crystal & space group & case & functional & remark & result \\
\hline
H interstitial in low-density amorphous InGaZnO$_4$ (4.75 g/cm³) & - & In–H–In bridge in charge state -1, bonds of 1.90 and 1.92 Å, min. H···O separation 2.67 Å & r²SCAN & a learned potential made the glass; this method's wavenumbers just missed their lab check & highest hydrogen mode frequency, harmonic 1496 cm⁻¹; net atomic charge of H from Bader analysis -0.46 e \\
cyclo[CH$_2$CH$_2$CH$_2$CH$_2$CH$_2$]* on Ni(111) & - & - & RPBE//rev-vdW-DF2 & the same calculation in rev-vdW-DF2 missed its lab check & energy of adsorption (negative = exothermic) 0.32 eV; formation energy ΔE$_f$ with respect to gaseous CH$_4$ and H$_2$ 4.43 eV \\
F-for-O substitution in amorphous In-Ga oxide with 1 In to every 2 Ga & - & on a threefold-coordinated O site with Ga neighbors at 1.88, 1.91 and 1.95 Å in the pristine host & DD-PBE0 & a learned potential made the glass; not checked against measurements; one site in one model & transition level (-/+) below E$_c$ -0.39 eV \\
Ti2CN & I41/amd & - & r²SCAN & - & ΔE$_f$ -1.53 eV per atom \\
amorphous gallium-zinc oxide (2:1 Ga:Zn) & - & Zn atom (neighbours O at 1.92, 1.97, 2.00 and 2.02 Å; nearest metal Zn at 3.08 Å; 4.44 Å from the defect) at an O vacancy (charge +1; the missing O was bonded to 2 Ga and 1 Zn; nearest metals Ga at 1.9 Å, Zn at 2.3 Å, Ga at 2.4 Å, Ga at 2.9 Å and Ga at 3.3 Å) & LAK on r2SCAN geometries & a learned potential made the glass; this form is never the stable one in HSE06 & local s spin magnetization inside the PAW sphere 0.005 electrons; l = 1 projected spin population in the atom's PAW augmentation sphere 0.003 electrons; net spin of d character in the atom's projector augmented-wave sphere 0.002 electrons \\
amorphous MoO$_3$ slab with a surface OH density of 4.1 per nm², modeling the native oxide on molybdenum & - & reaction O-H* + Ru(tmm)(CO)3 → O-Ru(CO)3(tmm·H)* (Ru(tmm)(CO)3 = tricarbonyl(trimethylenemethane)ruthenium) at a full inhibitor layer of 3-hexyne (bound by hexyne + H* → C6H11*; 2.7 per nm²), less one molecule per cell,, supercell area of 1.46 nm² & rev-vdW-DF2//r2SCAN+rVV10 & not checked against measurements; a surface atom is drawn up, over an unknown barrier; an unconfirmed saddle; one patch of a glass that a learned potential made & transition-state energy relative to the separated reactants 0.95 eV; energy barrier with respect to the adsorbed state 1.66 eV; ΔE‡ shift of the TS level by the inhibitor (inhibited − uninhibited, best site on each) 0.77 eV \\
zinc-blende SiGe & - & Ni replacing Si (NiSi), ordered alloy, total magnetic moment 1 μB for q = -1 and 2 μB for q = -2 & DD-r2SCAN & the spin is unsure; such values missed their lab check & ΔE$_{rel}$ at q = -1, initial geometry q = -2 0.07 eV; Huang–Rhys factor in charge state -1, starting from the geometry of charge state -2 4.8; effective phonon energy ħΩ in charge state -1, along the -1/-2 configuration coordinate 14 meV; ΔE$_{rel}$ at q = -2, initial geometry q = -1 0.10 eV; Huang–Rhys factor in charge state -2, starting from the geometry of charge state -1 6.8; effective phonon energy ħΩ in charge state -2, along the -1/-2 configuration coordinate 14 meV \\
rhodium & Fm-3m, #225 & tensile axis ∥ [100], all other σ$_{ij}$ = 0 & r²SCAN & run without spin, though a magnetic state lies lower at the highest stress & ρv² of the slowest elastic wave at 10% elongation 78.6 GPa \\
separation of Bi(SH)⁺ into Bi⁺ and SH fragments in vacuum & - & - & ωB97M-V//ωB97X-D3(BJ) & not checked against measurements; an atom's spin-orbit lowering may be too small & E$_{diss}$ at 0 K 1.75 eV \\
gas-phase reaction Ir(EtCp)(cod) → Ir(EtCp) + cod & - & cod: 1,5-cyclooctadiene & a collision-limit estimate on CCSD(T)//PBE0-D3(BJ) with Lindemann falloff & not checked against measurements; the products need a change of spin & upper bound on the rate constant as log10(k/s⁻¹), 300 °C, 100 Pa N$_2$ -23.8 \\
Si(111) slab with every first-layer Si singly terminated by H & - & N atom (in C9H24HfN3; bonded to 2 C and Hf; one of 3 alike) of the adsorbed product of the step Si-H* + Hf(NEtMe)4 → Si-Hf(NEtMe)3* + HNEtMe, surface concentration Γ = 0.87 nm⁻² & HSE06 ΔSCF on r2SCAN+rVV10 geometries & not checked against measurements; the product may have lower forms & XPS chemical shift of N 1s referenced to N bonded to 2 C and one Hf in TEMAHf vapor 0.16 eV \\
splitting of surface-bound CH$_3$CH(CH$_3$)OH into surface-bound CH$_3$CH(CH$_3$)O and H on the ruthenium (0001) surface already carrying 1.9 ethylcyclopentadienyl ligands per square nanometer & - & A = 1.59 nm² & harmonic transition-state theory on optB88-vdW//rev-vdW-DF2 & the same calculation in rev-vdW-DF2 missed its lab check on clean surfaces' barriers; may be too fast, as any rise to the separated fragments isn't counted & decadic logarithm of the forward rate coefficient in s⁻¹ at 200 °C 9.2; decadic logarithm of the forward rate coefficient in s⁻¹ at 300 °C 9.8; decadic logarithm of the forward rate coefficient in s⁻¹ at 400 °C 10.3 \\
gas-phase dissociative ionization e⁻ + V(OiPr)2 → V(OiPr) + OiPr⁺ (rearranged) + 2 e⁻ & - & - & r2SCAN-D4//ωB97X-D3(BJ) & not checked against measurements & thermochemical onset at 0 K 10.39 eV \\
MoF$_6$ adsorbate on a bare m-HfO$_2$(-111) slab & - & coverage 0.76 per nm², reacted: split into MoF5 (on Hf and O) and F (on Hf), 1 Mo-F bond opened & RPBE-D3//r2SCAN+rVV10 & not checked against measurements; other products may be lower & reactive adsorption energy relative to the gas-phase molecule (negative = exothermic) -2.22 eV \\
gaseous CH2FCHF & - & name: 1,2-difluoroethyl radical & ωB97M-V//ωB97X-D3(BJ) & - & AIE 8.40 eV \\
NH$_2$/NH-terminated amorphous Si$_3$N$_4$ (4.3 NH$_2$/nm², 4.3 NH/nm²) & - & reaction N-H* + Ru(EtCp)2 → N-Ru(EtCp)* + EtCpH (Ru(EtCp)2 = bis(ethylcyclopentadienyl)ruthenium) at a full inhibitor layer of methanesulfonic acid (bound by MeSO3H + NH2* → CH3SO3* + NH3; 3.4 per nm²), less one molecule per cell,, lateral cell area 1.16 nm², under 10 Pa of gas & transition-state theory on optB88-vdW//r2SCAN+rVV10 & not checked against measurements; a spectator ligand has slipped on or left its metal; an unconfirmed saddle; its edge-sharing tetrahedra may be unusually reactive; one patch of a glass that a learned potential made; the slab has a lower form; with estimated vibrations & E$_a$(from adsorbed state, 250 °C) in the Arrhenius rate law 3.10 eV; log10 of the forward rate constant from the adsorbed state (s⁻¹) at 250 °C -16.9; log10(k$_{rev}$/s⁻¹) at 250 °C 1.6; base-10 logarithm of the reactive sticking coefficient, 250 °C -25.4 \\
wurtzite GaN with 41.7% Sc on the cation sublattice & - & (0001) film, -3% biaxial strain, one Ga$_{28}$Sc$_{20}$N$_{48}$ SQS & r2SCAN+rVV10 & not checked against measurements & open-circuit LA velocity along c, v$_L$^D 7.62 km/s \\
interstitial H2O (molecular or as 2 OH) in a-In-Ga-Zn-O with In:Ga:Zn = 2:1:1 & - & charge 0, as two hydroxyls, with O bonded to Zn at 2.06 Å, In at 2.11 Å, and O bonded to Ga at 1.85 Å, Zn at 2.04 Å & r²SCAN & a learned potential made the glass & highest harmonic vibrational frequency of the defect atoms (host fixed) 3653 cm⁻¹; average partial charge of that oxygen from Bader analysis -1.27 e \\
asymmetric Σ75 grain boundary (3 -4 0)/(2 -11 10) (52.2°) of Cu (fcc) with C at the interface & - & most stable arrangement found, 4.17 solute atoms per nm² & LAK + Landauer transport & the same calculation in r2SCAN missed its lab check on pure metals' clean boundaries; the solute changed the boundary's structure; a lower structure may exist & additional specific resistance due to the solute 0.277 fΩ m²; specific resistance (resistance × area) 0.479 fΩ m²; mean electron reflectance 35.8 %; Landauer–Büttiker conductance per unit area 0.7484 ×10¹⁵ S/m² \\
one Co atom on free-standing monolayer 1H-MoTe2 with O in place of one Te of the upper face & - & at the transition state for passing through & r2SCAN+rVV10 & - & energy required to deform the sheet 1.68 eV \\
the reaction Al(CH3)2* + WOCl4* → Al(CH3)2Cl* + WOCl3* on W(110) & - & - & RPBE//rev-vdW-DF2 & the saddle is only one stage's, and another may be higher; the barrier may be too low, as DFT didn't follow the whole path; DFT didn't follow the whole path & reaction barrier referenced to the separately adsorbed reactants 0.47 eV \\
SiH$_2$ surface species on a NiSi$_2$(111) slab with silicon termination & - & - & r2SCAN+rVV10//rev-vdW-DF2 & the same calculation in rev-vdW-DF2 missed its lab check & formation energy ΔE$_f$ with respect to gaseous SiH$_4$ and H$_2$ -0.38 eV \\
gas-phase dissociative electron attachment e⁻ + PHMe → PMe⁻ + H & - & - & r2SCAN-D4//ωB97X-D3(BJ) & not checked against measurements & thermochemical onset at 0 K 2.60 eV \\
titanium disilicide & Fddd, #70 & B randomly substituted for Si, 4% of Si sites, equivalent to 2.9 per 100 total lattice sites, no thermal vibrations, isotropic average & r2SCAN + Kubo-Greenwood on PBEsol geometries & not checked against measurements; over 15% unsure, as the sampled cells differ; the extrapolation to zero broadening is over 20% unsure & electrical resistivity in the T → 0 limit 8.4 μΩ-cm; ratio of residual resistivity ρ$_0$ to defect content 2.9 μΩ cm per % of sites \\
a rearranged form of amorphous Al2O3 with OH, after adsorbing 7.2 HCl per nm² & - & 1.11 nm² cell & r2SCAN+rVV10 & a rebuilt layer, which a real surface needn't reach; from a provisional projection; one patch of a glass that a learned potential made & ⟨ICOHP⟩ of intact O–Al back bonds, before modification, surface O sites taking up 1 added H -5.92 eV; final-state average ICOHP of the unbroken back bonds to Al of surface O atoms having 1 added H neighbors -5.53 eV \\
fluorine substituting for oxygen in amorphous Ga$_2$O$_3$ & - & site: O, original bonds: Ga 1.86/1.94/2.05/2.08 Å, Fermi level: CBM, reference states: ½F$_2$ and ½O$_2$ & HSE06 (relaxed in HSE06) & a learned potential made the glass; not checked against measurements; one site in one model; the ion has left its site, so it's more like an interstitial near a neutral vacancy & charged-state formation energy (q = -1) 0.39 eV \\
GaAl7N8 & Cm & interstitial Cl, an ordered alloy & G0W0 from r2SCAN + r2SCAN relaxation energies & a lower state may be missing; the host's gap may be too narrow; not converged with the cell's size; not checked against measurements & transition level (-/+) above E$_v$ 3.47 eV \\
anatase-type TiO$_2$ containing 2 interstitial Li and 2 Ti-site In for every 8 formula units & - & lowest in energy of the arrangements tried, cell shape and volume relaxed, space group P1 & r2SCAN+rVV10 & not checked against measurements & effective coordination number of In 5.9; maximum atomic displacement of In relative to its ideal position 0.08 Å; maximum atomic displacement of O relative to its ideal position 0.30 Å; average bond length d$_{av}$ of Li 1.963 Å; minimum Li bond distance d$_{min}$ 1.918 Å; effective coordination number of Li 4.5 \\
porous organosilicate glass (SiCOH) with two methyl groups to three Si (modelled as Si27C18O45H54) & - & one triplet O2 molecule & PBE0-D3(BJ) on r2SCAN+rVV10 geometries & not checked against measurements; the glass is a bond-switching model; the search can miss sites where the gas takes an electron or reacts; in some cells the top is approximate, as no saddle converged, or a lower path may be missing & median permeation barrier over 5 cells (highest point on the lowest-barrier path through the glass, relative to the free gas) -0.12 eV; median diffusion barrier over 5 cells (highest point on the lowest-barrier path through the glass, relative to the lowest-energy site) 0.05 eV \\
wurtzite gallium nitride & - & K replacing Ga (KGa), ground-state configuration in each charge state & DD-r2SCAN & not checked against measurements & defect relaxation volume in charge state -2 at E$_F$ = E$_{VBM}$ 15.7 Å³; relaxation volume in charge state -2 with the Fermi level at the conduction band minimum 3.6 Å³; change in formation energy per unit tensile biaxial strain in the (001) plane for charge state -2 with the Fermi level at the valence band maximum -291 meV/%; first derivative of the defect formation energy with respect to tensile strain, [100] uniaxial stress, q = -2, Fermi level pinned at the top of the valence band -98 meV/% \\
Pd on Hf(0001) in pseudomorphic registry & - & - & r2SCAN+rVV10 & - & epitaxial strain vs. relaxed fcc (111) of the film material (tension > 0) 15.8 % \\
O2 adsorbed on Sc/Si-terminated ScSi(010) (axes c < a < b) & - & - & optB88-vdW//rev-vdW-DF2 & the same calculation in rev-vdW-DF2 missed its lab check on binding energies; the program warned about an electronic state & free energy of adsorption with harmonic vibrational contributions at 200 °C and 10 Pa -2.99 eV; free energy of adsorption with harmonic vibrational contributions at 300 °C and 10 Pa -2.75 eV; free energy of adsorption with harmonic vibrational contributions at 400 °C and 10 Pa -2.51 eV \\